| Crystal | Symmetry | Case | Theory | Remark | Result |
|---|---|---|---|---|---|
| scandium rhodium nickel boride (ScRh2NiB) | P4/mmm | - | r2SCAN | - | electronic density of states near the Fermi level (within about 0.2 eV) 0.052 states/eV per atom |
| titanium nickel germanide (TiNiGe) | P-62m | under biaxial strain of -1.6% in the (10-10) plane | PBEsol | - | electronic density of states near the Fermi level (within about 0.2 eV) 0.623 states/eV per atom; strain energy 6.202 meV per atom; average in-plane stress (tensile positive) -4.712 GPa |
| MnP-type ZrTe | - | +3% shear deformation between [010] and [001] | r2SCAN | - | electronic density of states near the Fermi level (within about 0.2 eV) 0.393 states/eV per atom; strain energy 3.454 meV per atom; stress in shear 1.482 GPa |
| vanadium titanium molybdenum sulfide (VTiMoS6) | P3m1 | constrained to the WTiMoS6 lattice | MS0 | doubtful: the average over energy may be far from the value at the Fermi level itself, and can even change the other way | electronic density of states near the Fermi level (within about 0.2 eV) 0.164 states/eV per atom |
| AgCo3CuAl3 intermetallic | P4mm | - | PBEsol | - | electronic density of states near the Fermi level (within about 0.2 eV) 0.748 states/eV per atom; electron spin polarization in an energy window around E_F -54.57 %; largest local spin magnetic moment μ_spin 1.635 Bohr magnetons |
| Mn3Fe2Ni2 intermetallic | Imm2 | external pressure of 10 GPa | PBEsol | doubtful | electronic density of states near the Fermi level (within about 0.2 eV) 1.191 states/eV per atom; electron spin polarization in an energy window around E_F 8.47 %; largest local spin magnetic moment μ_spin 1.648 Bohr magnetons |
| Au5Al intermetallic | P4/mmm | - | LDA (VWN) | - | electronic density of states near the Fermi level (within about 0.2 eV) 0.282 states/eV per atom |
| HgMnSeTe | P3m1 | constrained to the HgZnSeTe lattice | r2SCAN | - | electronic density of states near the Fermi level (within about 0.2 eV) 0.034 states/eV per atom; electron spin polarization in an energy window around E_F 54.05 %; largest local spin magnetic moment μ_spin 4.463 Bohr magnetons |
| KRuF2Cl2 | P4/mmm | - | mBEEF | - | electronic density of states near the Fermi level (within about 0.2 eV) 0.440 states/eV per atom; electron spin polarization in an energy window around E_F -99.63 %; largest local spin magnetic moment μ_spin 0.838 Bohr magnetons |
| Ti2VS3Se3 | Cm | - | rev-vdW-DF2 | - | electronic density of states near the Fermi level (within about 0.2 eV) 0.435 states/eV per atom; electron spin polarization in an energy window around E_F 54.39 %; largest local spin magnetic moment μ_spin 0.900 Bohr magnetons |
| Ni7Pd2 | P-31m | - | PBEsol | - | electronic density of states near the Fermi level (within about 0.2 eV) 1.663 states/eV per atom; electron spin polarization in an energy window around E_F -80.09 %; largest local spin magnetic moment μ_spin 0.752 Bohr magnetons |
| AlB2-type TaB2 | - | - | LDA | - | electronic density of states near the Fermi level (within about 0.2 eV) 0.331 states/eV per atom; Fermi velocity averaged over the Fermi surface 8.827 10⁵ m/s |
| Hf6VSb2 | P-62m | +1.8% shear strain between [1-100] and [0001] | PBEsol | - | electronic density of states near the Fermi level (within about 0.2 eV) 0.758 states/eV per atom; strain energy 1.742 meV per atom; stress in shear 1.507 GPa |
| Ti2MoGe2Si4 | C222 | under biaxial strain of +0.75% in the (100) plane | PBEsol | - | electronic density of states near the Fermi level (within about 0.2 eV) 0.310 states/eV per atom; strain energy 2.027 meV per atom; average in-plane stress (tensile positive) 3.021 GPa |
| LuYIn6 intermetallic | P4/mmm | - | r2SCAN | doubtful | electronic density of states near the Fermi level (within about 0.2 eV) 0.384 states/eV per atom |
| nickel carbide (Ni3C) | P6_322 | under biaxial strain of +2.25% in the (10-10) plane | r2SCAN+rVV10 | - | electronic density of states near the Fermi level (within about 0.2 eV) 0.619 states/eV per atom |
| AuZn5 | Cmmm | - | TPSS | - | electronic density of states near the Fermi level (within about 0.2 eV) 0.278 states/eV per atom |
| CsZnH3 | Pm-3m | - | r2SCAN | - | electronic density of states near the Fermi level (within about 0.2 eV) 0.069 states/eV per atom |
| CsCl-type VRu | - | external pressure of 4 GPa | SCAN | - | electronic density of states near the Fermi level (within about 0.2 eV) 1.471 states/eV per atom; Fermi velocity averaged over the Fermi surface 3.398 10⁵ m/s |
| Sc4AsSb2Bi | P2/m | external pressure of 1 GPa | r2SCAN | - | electronic density of states near the Fermi level (within about 0.2 eV) 0.142 states/eV per atom |
| WPt2Se4STe | Cm | - | SCAN | - | electronic density of states near the Fermi level (within about 0.2 eV) 0.344 states/eV per atom |
| NiCo2 | Fd-3m | - | PBEsol | - | electronic density of states near the Fermi level (within about 0.2 eV) 1.472 states/eV per atom; electron spin polarization in an energy window around E_F -77.30 %; polycrystalline shear modulus in the Voigt-Reuss-Hill approximation 79.76 GPa; E_VRH 212.0 GPa; stiffness matrix element C11 291.2 GPa; stiffness matrix element C12 164.5 GPa |
| TaCoIrNi intermetallic | Pmmm | - | HSE03 | - | electronic density of states near the Fermi level (within about 0.2 eV) 0.278 states/eV per atom; electron spin polarization in an energy window around E_F 23.58 %; largest local spin magnetic moment μ_spin 1.518 Bohr magnetons |
| TaNbMo8 intermetallic | P4/m | - | OFR2 | - | electronic density of states near the Fermi level (within about 0.2 eV) 0.497 states/eV per atom |
| NiIr3Ga4 | Im-3m | - | r2SCAN | - | electronic density of states near the Fermi level (within about 0.2 eV) 0.519 states/eV per atom |
| ZrNb4Co intermetallic | P4/mmm | - | r2SCAN | - | electronic density of states near the Fermi level (within about 0.2 eV) 1.235 states/eV per atom |
| copper titanium sulfide (CuTiS3) | P2_1/m | - | rev-vdW-DF2 | - | electronic density of states near the Fermi level (within about 0.2 eV) 0.360 states/eV per atom |
| Ru3Pt intermetallic | Imm2 | +1.5% shear deformation between [100] and [010] | r2SCAN | - | electronic density of states near the Fermi level (within about 0.2 eV) 1.043 states/eV per atom; Fermi velocity averaged over the Fermi surface 3.995 10⁵ m/s; strain energy 1.119 meV per atom; stress in shear 1.727 GPa |
| TaCo2Al5 intermetallic | I4/mmm | external pressure of 6 GPa | r2SCAN | - | electronic density of states near the Fermi level (within about 0.2 eV) 0.148 states/eV per atom |
| Ga3Al2N2Sb3 | I-4m2 | - | PBEsol | - | electronic density of states near the Fermi level (within about 0.2 eV) 0.452 states/eV per atom; stiffness matrix element C11 21.15 GPa; stiffness matrix element C12 141.4 GPa; stiffness matrix element C13 74.24 GPa; stiffness matrix element C33 90.07 GPa; stiffness matrix element C44 22.27 GPa |
| Cs2TaCl4I2 | I4/mmm | - | PBEsol | - | electronic density of states near the Fermi level (within about 0.2 eV) 1.026 states/eV per atom |
| molybdenum cadmium carbide (Mo2CdC) | R3m | - | GAM | - | electronic density of states near the Fermi level (within about 0.2 eV) 0.772 states/eV per atom; Fermi velocity averaged over the Fermi surface 3.280 10⁵ m/s |